Computed values

Within harmonic transition-state theory on RPBE//rev-vdW-DF2, Cl loss from SiHCl₃* to give SiHCl₂* and Cl* on Si-terminated C49-TiSi₂(021) (a axis shortest, b axis longest) (remark: a lower path, on which other bonds change too, may exist; the saddle is mainly another motion than the bond's breaking; further bonds break past the saddle) is found to have a common logarithm of the rate constant of the back reaction in s⁻¹ per site, at 300 °C and unit coverages of -0.3 and a reactive sticking coefficient at 300 °C (log10) of -13.1.
Within harmonic transition-state theory on rev-vdW-DF2, the reaction Mo(PhEt)* → Mo* + PhEt* on Mo(110) precovered with 8.0 O per nm² (1.12 nm² cell, PhEt: ethylbenzene) (remark: this method missed its lab check on clean surfaces' barriers; the layer rearranges into a higher form than its reference, and a lower one may exist; only an estimate, as no saddle converged) is found to have a common logarithm of the rate constant of the back reaction in s⁻¹ per site, at 300 °C and unit coverages of -1.2.
Within harmonic transition-state theory on r²SCAN+rVV10//rev-vdW-DF2, MoOI₄* → MoI₄* + O* on the Si-terminated (101̄1) surface of hexagonal MoSi₂ (remark: the same calculation in rev-vdW-DF2 missed its lab check on barriers; the surface itself rearranges; the saddle has no imaginary mode on a rigid slab; further bonds break past the saddle) is found to have a common logarithm of the rate constant of the back reaction in s⁻¹ per site, at 300 °C and unit coverages of 3.1.
Within harmonic transition-state theory on optB88-vdW//rev-vdW-DF2, the reaction ScCp2Cl* + H* → ScCpCl* + CpH* on Sc/Si-terminated ScSi(010) (axes c < a < b) (remark: the same calculation in rev-vdW-DF2 missed its lab check on barriers; the program warned about an electronic state; the saddle is only one stage's, and another may be higher; DFT didn't follow the whole path) is found to have a common logarithm of the rate constant of the back reaction in s⁻¹ per site, at 300 °C and unit coverages of 9.7.
the surface reaction HCOOH_ads → COOH_ads + H_ads on Rh(111) with 9.9 × 10¹⁴ cm⁻² of preadsorbed CO (1.01 nm² cell) was studied in harmonic transition-state theory on RPBE//rev-vdW-DF2, where its common logarithm of the rate constant of the back reaction in s⁻¹ per site, at 300 °C and unit coverages equals 6.4 and its log10(reaction probability per collision from the gas) at 300 °C, site blocking by the layer ignored equals -18.8.
Within harmonic transition-state theory on optB88-vdW//rev-vdW-DF2, the reaction SiH3N(C(CH3)(NCH3))(CH3)* → Me-amd* + SiH3* on Ru(10-11) (Me-amd: N,N'-dimethylacetamidinate) (remark: the same calculation in rev-vdW-DF2 missed its lab check on barriers; it probably has a faster way to split; only an estimate, as no saddle converged; a reactant or product has no intact minimum) is found to have a common logarithm of the rate constant of the back reaction in s⁻¹ per site, at 300 °C and unit coverages of -19.1.
CH₃C(C)CH₂* dissociation to CH₂CC* + CH₃* on β-Mo₂N(001) (Mo/N termination) was studied in harmonic transition-state theory on RPBE//rev-vdW-DF2 (remark: the program warned about an electronic state), where its common logarithm of the rate constant of the back reaction in s⁻¹ per site, at 300 °C and unit coverages equals 3.9.
the reaction SiCl3CH3* → SiCl2CH3* + Cl* on Si-terminated NbSi2(10-12) was studied in harmonic transition-state theory on RPBE//rev-vdW-DF2, where its common logarithm of the rate constant of the back reaction in s⁻¹ per site, at 300 °C and unit coverages equals 1.7 and its reactive sticking coefficient at 300 °C (log10) equals -13.7.